Si4C3Ge [I-42m], -0.5% axial strain in the [110] direction | HSE06 | mean atomic volume: 12.4 A^3/atom
In2Cu2Co [P3m1], under 16 GPa pressure | PBEsol | change in cell volume: -10.18 %
ZnSiAs2 [Pna21] | HISS | computed direct band gap: 2.192 eV [measured: ZnSiAs2 (I-42d): smallest direct gap = 2.13 eV (300 K, A transition, electroreflectance)]
Nb2C [P-3m1], -2.4% axial strain in the [0001] direction | HSE06 | mean atomic volume: 13.7 A^3/atom
CaZn5O6 [P31m] | HSE06 | computed band gap: 2.93 eV
C6N4 [P21/c], under 0.5 GPa pressure | r²SCAN+D3(BJ) | mean atomic volume: 14.4 A^3/atom
antiperovskite AlLa3C | HSEsol | density of states within about 0.4 eV of the Fermi energy: 0.525 states/eV per atom
Ti2NbGe2Si4 [C222] | rVV10 | density of states within about 0.2 eV of the Fermi energy: 0.333 states/eV per atom
IrPtGe4 [P4/mmm] | MACE-MPA-0 (machine-learned potential) | elastic stiffness c44: 29.69 GPa | ν_H: 0.405 | longitudinal wave velocity of the polycrystalline aggregate: 4.040 km/s | aggregate shear-wave velocity V_S: 1.614 km/s | Debye temperature from elastic constants: 207.3 K
InAg2 [Cm] | r2SCAN | ΔE_f: -0.02 eV per atom
Ti4PAsBi2 [P2/m] | PET-OMat-S (machine-learned potential) (remark: without LO-TO splitting) | highest-frequency Γ mode without LO–TO splitting: 414 1/cm
Cd4Mg2STe5 [P3m1] | PET-OMat-S+D3(BJ) (machine-learned potential) | mean atomic volume: 32.3 A^3/atom
Al2BPAs2 [P3m1] | LDA | average electron effective mass: 0.19 mₑ
ZnMn3C [Pm-3m], +1.2% equibiaxial strain in (110) | MACE-MPA-0 (machine-learned potential) | energy difference ΔE with respect to the unstrained lattice: 2.972 meV per atom | average in-plane normal stress (+ tensile, − compressive): 3.401 GPa
SiSeS [P2/m] | r²SCAN+D4 | mean atomic volume: 20.1 A^3/atom
RbCdP [P63/mmc] | GAM | average electron effective mass: 0.05 mₑ